Formula	Space group	Case	Method	Result	expt.
3C-SiC	-	-3% biaxial strain parallel to (110)	PBEsol+D3(BJ)	energy difference ΔE with respect to the unstrained lattice 34.89 meV/atom; average in-plane normal stress (+ tensile, − compressive) -18.77 GPa	-
Pd	Fm-3m	-	SevenNet-l3i5 (machine-learned potential)	K0 166 GPa	bulk modulus 195 GPa